[DFT-r2SCAN] NiAs-type TiAs, started as NiAs type: transverse speed of sound in a polycrystal = 3.582 km/s, elastic Debye temperature = 454.9 K
[PET-OMAD-S (machine-learned potential)] TiSiTaC3 [C222]: transverse speed of sound in a polycrystal = 3.209 km/s, elastic Debye temperature = 463.5 K
[PBE+D3(BJ)] As1 Ga3 P2 [Imm2]: transverse speed of sound in a polycrystal = 3.333 km/s, elastic Debye temperature = 397.4 K
[DFT-PBEsol] In1 N4 Sc2 Y1 [P2/m]: transverse speed of sound in a polycrystal = 4.611 km/s, elastic Debye temperature = 658.3 K
[DFT-PBEsol] Ga1 In1 N3 Sc1 [Imm2]: transverse speed of sound in a polycrystal = 3.137 km/s, elastic Debye temperature = 439.0 K
[DFT-PBEsol] InGaAlP3 [P3m1]: transverse speed of sound in a polycrystal = 3.305 km/s, elastic Debye temperature = 391.4 K
[DFT-PBEsol] As1 Ga1 [Pa-3], on the lattice of InAs: transverse speed of sound in a polycrystal = 2.408 km/s, elastic Debye temperature = 264.4 K [measured: unstrained As1 Ga1 (F-43m): transverse speed of sound = 3.35 km/s (300 K); unstrained As1 Ga1 (cubic, F-43m): Debye temperature = 344 K]
[PBE+D3(BJ)-ATM] cubic NaNbO₃: transverse speed of sound in a polycrystal = 4.909 km/s, elastic Debye temperature = 701.9 K
[DFT-PBE] ZrSi2 [Fddd]: transverse speed of sound in a polycrystal = 4.483 km/s, elastic Debye temperature = 576.9 K [measured: ZrSi2 (Cmcm): Debye temperature = 678 K]
[DFT-PBEsol] Ge1 Mg2 N4 Si1 [Pc]: transverse speed of sound in a polycrystal = 4.947 km/s, elastic Debye temperature = 731.8 K
[RPBE] Al3 As2 P1 [I-4m2]: transverse speed of sound in a polycrystal = 3.658 km/s, elastic Debye temperature = 424.5 K
[SevenNet-0 (machine-learned potential)] Nb4As3P [P1], P1 order with 50% unlike pairs: transverse speed of sound in a polycrystal = 2.613 km/s, elastic Debye temperature = 336.2 K
[DFT-PBEsol] Pb1 S3 Se1 Sn3 [Imma]: transverse speed of sound in a polycrystal = 2.268 km/s, elastic Debye temperature = 257.6 K
[MACE-MPA-0+D3(BJ) (machine-learned potential)] Bi1 Cs2 O4 Sb1 [C2], C2 order with 33% unlike pairs: transverse speed of sound in a polycrystal = 1.452 km/s, elastic Debye temperature = 167.7 K
[DFT-r2SCAN] Ga2 In1 N3 [Imm2]: transverse speed of sound in a polycrystal = 3.692 km/s, elastic Debye temperature = 525.9 K
[DFT-PBEsol] Ge2 N4 Si1 [Cc]: transverse speed of sound in a polycrystal = 4.721 km/s, elastic Debye temperature = 710.1 K
[DFT-PBEsol] Be3 Cd1 Se1 Te3 [Pmm2]: transverse speed of sound in a polycrystal = 2.434 km/s, elastic Debye temperature = 281.9 K
[SevenNet-0 (machine-learned potential)] ordered Ta₀.₅Nb₀.₅C [Imma]: transverse speed of sound in a polycrystal = 3.497 km/s, elastic Debye temperature = 518.2 K
[DFT-PBEsol] TiWC2 [Pmm2]: transverse speed of sound in a polycrystal = 3.686 km/s, elastic Debye temperature = 560.7 K
[DFT-PBEsol] cubic BaTiO₃: transverse speed of sound in a polycrystal = 4.341 km/s, elastic Debye temperature = 616.5 K [measured: BaTiO3 (P4mm): transverse speed of sound = 3.16 km/s (ceramic, poled, 90° cut to poling axis)]
[DFT-PBEsol] ordered Cd₀.₅Zn₀.₅Se [P3m1]: transverse speed of sound in a polycrystal = 1.886 km/s, elastic Debye temperature = 215.1 K
[PBEsol+D3(BJ)] 2H-SiC [P6₃mc], started as wurtzite: transverse speed of sound in a polycrystal = 7.577 km/s, elastic Debye temperature = 1141 K [measured: SiC (3C, F-43m): Debye temperature = 1200 K (300 K); SiC (phase not stated): transverse speed of sound = 7640 m/s (ceramic, density 3.1 g/cm3, acoustic microscopy pulse echo)]
[PET-OMAD-S (machine-learned potential)] HfWN2 [Cm]: transverse speed of sound in a polycrystal = 3.361 km/s, elastic Debye temperature = 502.2 K
[DFT-PBEsol] Ba2 O6 Ru1 Ti1 [P4/mmm]: transverse speed of sound in a polycrystal = 3.863 km/s, elastic Debye temperature = 551.6 K
[DFT-PBEsol] Al1 In1 P1 Sb1 [Pmm2]: transverse speed of sound in a polycrystal = 2.546 km/s, elastic Debye temperature = 281.9 K
[DFT-PBE] Cu3Au-type Pt₃Mn, on the lattice of Pt3Zn: transverse speed of sound in a polycrystal = 2.284 km/s, elastic Debye temperature = 307.4 K
[DFT (LDA)] cubic ZrC: transverse speed of sound in a polycrystal = 5.084 km/s, elastic Debye temperature = 719.9 K [measured: Debye temperature = 700 K (from elastic constants, per gram-atom of alloy)]
[DFT-PBEsol] anatase-type ZrO₂: transverse speed of sound in a polycrystal = 2.800 km/s, elastic Debye temperature = 389.7 K [measured: ZrO2 (phase not stated): transverse speed of sound = 3660 m/s (ceramic, sample density 5.70 g/cm3)]
[DFT-PBE] B1 Ga1 P2 [R3m]: transverse speed of sound in a polycrystal = 4.610 km/s, elastic Debye temperature = 600.0 K
[DFT-r2SCAN] wurtzite BP: transverse speed of sound in a polycrystal = 7.682 km/s, elastic Debye temperature = 1105 K [measured: BP (F-43m): Debye temperature = 985 K]
[DFT (LDA)] Ge1 O4 Zr1 [Cmmm]: transverse speed of sound in a polycrystal = 4.402 km/s, elastic Debye temperature = 658.2 K
[DFT-PBE] fcc Ti (remark: doubtful): transverse speed of sound in a polycrystal = 2.833 km/s, elastic Debye temperature = 366.5 K [measured: Ti (P63/mmc): transverse speed of sound = 3182 m/s (293 K); Ti (α, hcp, P63/mmc): Debye temperature = 426 K]